First-principles data

HSE06 on r2SCAN geometries run on Sb-doped diamond (Fd-3m) with [Sb] = 2.8×10²¹ cm⁻³ (1.56 at.% on C sites), neutral dopants on a regular lattice, r2SCAN cell of the dopant-free crystal, SOC off (remark: this method missed its lab check) finished: electron conductivity effective mass = 0.436 mₑ, bare free-carrier plasmon energy = 2.96 eV
r2SCAN run on cubic BN (F-43m) doped with Ge on 6.25% of the B sites (5.3×10²¹ cm⁻³), neutral dopants on a regular lattice, r2SCAN cell of the dopant-free crystal, SOC off (remark: the same calculation in HSE06 missed its lab check) finished: electron conductivity effective mass = 0.481 mₑ, bare free-carrier plasmon energy = 3.91 eV
TASK on r2SCAN geometries run on InSb (F-43m) with Se on 6.25% of the Sb sites (9.0×10²⁰ cm⁻³), periodic array of neutral dopants, at the undoped r2SCAN+rVV10 lattice, no spin-orbit coupling (remark: the same calculation in HSE06 missed its lab check; the sampled k-points may miss some valleys) finished: electron conductivity effective mass = 0.228 mₑ, bare free-carrier plasmon energy = 2.33 eV
LAK on r2SCAN geometries run on hexagonal ZnO (P63mc) in which Ti substitutes for 1.39% of the Zn (dopant concentration 5.9×10²⁰ cm⁻³), neutral dopants on a regular lattice, r2SCAN cell of the dopant-free crystal, SOC off (remark: the same calculation in HSE06 missed its lab check) finished: electron conductivity effective mass = 0.481 mₑ, bare free-carrier plasmon energy = 1.84 eV
HSE06 on r2SCAN geometries run on 3C-SiC (F-43m) with Se on 6.25% of the C sites (3.0×10²¹ cm⁻³), periodic array of neutral dopants, at the undoped r2SCAN lattice, no spin-orbit coupling (remark: this method missed its lab check) finished: electron conductivity effective mass = 0.425 mₑ, bare free-carrier plasmon energy = 4.43 eV